Simulation summary

compound	symmetry	system	functional	remark	result
Nb₂WTiO₈	Pmmm, #47	-	r²SCAN	-	D(E) averaged from about 0.4 eV below to about 0.4 eV above EF 0.500 states/eV per atom
NbW₃Se₈	Pmm2, #25	-3% (010) biaxial strain	r²SCAN	doubtful	D(E) averaged from about 0.4 eV below to about 0.4 eV above EF 0.279 states/eV per atom
TiTaC	Imma	-	GGA-PBEsol	-	D(E) averaged from about 0.4 eV below to about 0.4 eV above EF 0.632 states/eV per atom
simple cubic silicon	-	starting from the R-3m structure	optB88-vdW	-	D(E) averaged from about 0.4 eV below to about 0.4 eV above EF 0.467 states/eV per atom; energy per atom referenced to the Pm-3m structure 3.45 meV per atom
ZrC₁₂	Fm-3m, #225	-	AM05	-	D(E) averaged from about 0.4 eV below to about 0.4 eV above EF 0.447 states/eV per atom
PtSSe	P3m1, #156	+2% strain applied along the [1-100] axis	PBE+D3(BJ)	-	D(E) averaged from about 0.4 eV below to about 0.4 eV above EF 0.213 states/eV per atom; E_strain 3.357 meV per atom; uniaxial stress (tension positive) 3.025 GPa
WMoS₄	Pm, #6	-1.2% (001) biaxial strain	GGA-PBEsol	-	D(E) averaged from about 0.4 eV below to about 0.4 eV above EF 0.301 states/eV per atom
HfZrTi₂Si₈	Amm2, #38	+1% (001) biaxial strain	SCAN	-	D(E) averaged from about 0.4 eV below to about 0.4 eV above EF 0.256 states/eV per atom
NbMoN2	P-3m1	P-3m1 order with 25% unlike pairs	GGA-PBEsol	-	D(E) averaged from about 0.4 eV below to about 0.4 eV above EF 0.404 states/eV per atom
WCo₂Ni₂Si₇	R3m, #160	-0.5% (0001) biaxial strain	GGA-PBEsol	-	D(E) averaged from about 0.4 eV below to about 0.4 eV above EF 0.328 states/eV per atom; E_strain 0.670 meV per atom; average in-plane stress (tensile positive) -1.686 GPa
Ta₂W₃MoN₆	Amm2, #38	-	GGA-PBEsol	-	D(E) averaged from about 0.4 eV below to about 0.4 eV above EF 0.447 states/eV per atom
W₄Se₅Te₃	P3m1, #156	-	LDA	-	D(E) averaged from about 0.4 eV below to about 0.4 eV above EF 0.431 states/eV per atom